Task: estimate the r2SCAN+rVV10 result for the 6-cation-layer rutile (P42/mnm) TiO2(110) slab in vacuum (2 × 1 lateral supercell, no passivation, Gd_Ti ×2 and V_O ×1 per 38 Å² cell, dopants in the outermost cation plane) (remark: not checked against measurements; includes a lasting rearrangement of the host).
Answer: ECN_av(Gd) 6.2, average bond length d_avg at the Gd site 2.304 angstrom, ⟨q_Bader⟩ of Gd 2.12 e, nearest-neighbor Gd–Gd distance 3.18 angstrom, nearest oxygen vacancy–gadolinium distance 1.47 angstrom and mean bond-vector change far from the dopant atoms 0.03 angstrom